According to transition-state theory on PBE0-D3(BJ), the gas-phase reaction TiCp2Cl2 + NH3 → TiCpCl2(NH2) + CpH (remark: not checked against measurements; the barrier from the reactants' complex may be much higher) has a lg(k′/s⁻¹) at 200 °C and 100 Pa coreactant partial pressure, pseudo-first-order of -8.4, a lg(k′/s⁻¹) at 300 °C and 100 Pa coreactant partial pressure, pseudo-first-order of -6.4 and a lg(k′/s⁻¹) at 400 °C and 100 Pa coreactant partial pressure, pseudo-first-order of -5.0.

According to PBEsol, AlN (wurtzite), Ca content 8.33% and Ti content 8.33% of cation sites ((0001) film at 0% biaxial strain, one quasi-random Al40Ca4Ti4N48 cell) (remark: the same calculation in r2SCAN+rVV10 missed its lab check) has a basal-plane high-frequency permittivity ε_∞,11, 3 ∥ c of 5.14 and a high-frequency dielectric constant parallel to the c axis of 5.48.

According to r2SCAN+rVV10 on rescaled rev-vdW-DF2 geometries, the NiSi(010) surface (Ni/Si-terminated) containing one Si_Ni defect at a depth of 0.1 Å (axes b < a < c) (remark: the same calculation in rev-vdW-DF2 missed its lab check on pure metals) has an E_sub (Si from Si(s), Ni to FM Ni(s)) of 0.74 eV and an impurity segregation energy, E(this site) − E(same site type 5.0 Å deep) of -1.99 eV.

At the B2GP-PLYP-D3(BJ)//ωB97X-D3(BJ) level, the gas-phase dissociative electron attachment e⁻ + CH2NHMe → MeN=CH2 + H⁻ (parent molecule: methylaminomethyl radical) (remark: not checked against measurements) shows a 0 K thermochemical limit for the reaction of 0.95 eV.

According to scalar-relativistic Hartree-Fock, an isolated pair of neutral Ga and Zr atoms (lowest electronic state found, relative to the separate atoms) (remark: not checked against measurements) has an interaction energy at a separation of 1.3 Å of 43.33 eV, an interaction energy at a separation of 1.4 Å of 29.61 eV, an interaction energy at a separation of 1.5 Å of 20.29 eV, an interaction energy at a separation of 1.6 Å of 13.97 eV, an interaction energy at a separation of 1.8 Å of 6.573 eV and an interaction energy at a separation of 2 Å of 2.486 eV.

According to HSE06-D3(BJ)//r2SCAN+rVV10, the reaction H* + H* → H2(g) (recombinative desorption) at neighbouring atoms of two dimers in one row (Si-H and Si-H) on otherwise clean Si(001)-2×1, with one Ga atom in the nearest like top site that isn't bonded to the site (2.36 nm² cell) (remark: r2SCAN+rVV10 missed its lab check on barriers; a bare dimer is flat rather than buckled in some state) has a ΔE‡ of 2.21 eV and an energy barrier of the reverse surface reaction, from adsorbed products of 0.10 eV.

According to scalar-relativistic Hartree-Fock, an isolated pair of neutral V and Ba atoms (lowest electronic state found, spin-unrestricted) (remark: unlike r2SCAN's) has a net number of unpaired electrons at 1.3 Å of 5, a net number of unpaired electrons at 1.4 Å of 5, a net number of unpaired electrons at 1.5 Å of 5 and a net number of unpaired electrons at 1.6 Å of 5.

According to r2SCAN ΔSCF on r2SCAN+rVV10 geometries, a Mo atom (in ClH3MoO3; bonded to 3 O and Cl, and to 2 O of the surface) of the adsorbed product of the step O-MoCl2(OH)2* + H2O → O-MoCl(OH)3* + HCl (earlier: MoCl5 binds at O-H and loses Cl as HCl, then H2O replaces the grafted group's Cl with OH, releasing HCl (twice)) on α-cristobalite SiO2(101) with 4.9 single silanols per nm² (coverage 0.61 per nm²) (remark: its lab check passed, but had no case like this; its calibration, in a metal, may not carry over; the product may have lower forms; about the mean of a spin-split line; functionals disagree widely; less sure for a transition metal in a compound) has a Mo 3d5/2 core-level binding energy (CLBE, from the surface's pre-adsorption vacuum level, aligned to one measured peak) of 238.02 eV.

At the r2SCAN level, O at the Σ5 (001) twist grain boundary in fcc Rh (most stable site, one solute atom per 0.72 nm²) shows a r_min(O–Rh) measured from the solute of 1.97 Å, a Bader charge on the O solute atom of -0.85 e and a Voronoi atomic volume of segregated O of 13.3 Å³.

At the r2SCAN level, an In atom (bonded to 6 O; 3.26 Å from the defect) at an O vacancy (charge +2; the missing O was bonded to 2 In and 2 Ga; nearest metals Ga at 2.0 Å, In at 2.4 Å, In at 3.0 Å, Ga at 3.1 Å and In at 3.3 Å) in amorphous oxide of In and Ga in the atomic ratio 1:5 (remark: such values missed their lab check, which had only other elements; a learned potential made the glass; includes a lasting rearrangement of the glass) shows a C_Q(¹¹⁵In) of -351 MHz and an EFG asymmetry parameter η of 0.17.

According to HISS + transition-state theory with r2SCAN prefactors, interstitial H in non-crystalline Ga-Zn oxide of metal ratio Ga:Zn = 1:1 (162-atom sample no. 8) (remark: a learned potential made the glass; the activation energy is too high, to judge by measurements) has a log₁₀(D / cm² s⁻¹) in charge state +1 at 100 °C of -18.9, a log₁₀(D / cm² s⁻¹) in charge state +1 at 200 °C of -15.1, a log₁₀(D / cm² s⁻¹) in charge state +1 at 300 °C of -12.6 and a log₁₀(D / cm² s⁻¹) in charge state +1 at 400 °C of -10.9.

At the HSE06 on r2SCAN geometries level, an O atom (bonded to 3 In and 1 Zn; 3.98 Å from the defect) at an O vacancy holding two H (charge 0; as two H on metals; the missing O was bonded to 2 In and 1 Ga; nearest metals Ga at 1.7 Å, In at 2.0 Å, In at 2.4 Å, Ga at 3.3 Å and Zn at 3.8 Å) in amorphous InGaZnO4 of low density (4.75 g/cm³) (remark: such values missed their lab check; a learned potential made the glass) shows a NQCC C_Q for ¹⁷O of 0.83 MHz.